r2SCAN and r2SCAN+rVV10 gives As1 In2 P1 in P-4m2 a high-frequency dielectric constant of 11.0, a phonon contribution to the static permittivity of 2.90, a refractive index n of 3.32, an optical birefringence of 0.007, an optical reflectivity at photon energies below E_g of 0.289 and an electronic polarisability of 19.7 Å³ per formula unit.
r2SCAN predicts that Ca1 Cs1 N3 O6 in R3 has a mean on-site force constant Φ_ii of Cs of 33 N/m, a mean on-site force constant Φ_ii of Ca of 114 N/m, a mean on-site force constant Φ_ii of N of 630 N/m and a mean on-site force constant Φ_ii of O of 350 N/m.